Computed values

* KO3Br [R3m, rhombohedral], (11-20) surface, t_film = 9.1 Å: GGA-PBE electron affinity 2.31 eV
* CuAlTe2 [R-3m], (11-20) surface, 7.9 Å film: GGA-PBEsol surface formation energy 0.43 J m-2
* ordered GaSe0.5S0.5 [P3m1, trigonal]: HSE06@PBE calculated widest DOS gap near the Fermi level E_F 1.762 eV, calculated E_gap (HOMO-LUMO) 1.762 eV
* Al2InGaN2As2 [Cmm2, orthorhombic]: GGA-PBE crystal density 4.898 g/cc, average nearest-neighbor distance ⟨d_NN⟩ 2.125 Å, cell parameter a 6.632 Å, lattice parameter b 7.817 Å, c-axis length 5.446 Å, mean separation ⟨d⟩ between indium and its 2 closest neighbors 2.320 Å